First-principles data

| Formula | Functional | Remark | Migration barrier of the Cl_Ru–V_Ru complex in the [1-210] direction [eV] | Migration barrier of the Cl_Ru–V_Ru complex in the [10-1-1] direction [eV] | Cl interstitial/interstitialcy migration energy, [1-210] direction [eV] | Cl interstitial/interstitialcy migration energy, [10-1-1] direction [eV] |
|---|---|---|---|---|---|---|
| Cl diffusion along the (10-12)[1-210] symmetric tilt grain boundary in hcp Ru | DFT-r2SCAN | this method missed its lab check | 2.16 | 2.87 | 1.02 | 3.70 |